Simulation summary

According to HSE06, the (010) facet of Fe-Co-Ga compound FeCo6Ga3 in P21/m (8.0 Å film) has a D(E) averaged from about 0.2 eV below to about 0.2 eV above E_F of 0.186 states/eV per atom, a spin polarization around the Fermi energy of 24.65 % and a largest local magnetic moment (spin contribution) of 3.401 μ_B.
According to LDA, a (110) film of TiTaMnIr (about 9 Å thick, with Pt for the outermost Ir) has a D(E) averaged from about 0.2 eV below to about 0.2 eV above E_F of 0.620 states/eV per atom.